Simulation summary

formula	system	theory	remark	E_vac(with adsorbate) − E_vac(without adsorbate) [eV]
silanol-terminated SiO2 (α-cristobalite, (101) face) with 4.9 single ≡Si–OH sites per nm²	adsorbed product of the step O-GaMe2* + H2O → O-GaMe(OH)* + CH4 (earlier: GaMe3 binds at O-H and loses Me as CH4), θ = 0.61 nm⁻²	r²SCAN on r²SCAN+rVV10 geometries	the product may have lower forms	-0.39